LDA (VWN) run on VSe2 (space group P-3m1) (remark: doubtful) finished: magnetic moment per atom = 0.00 μB per atom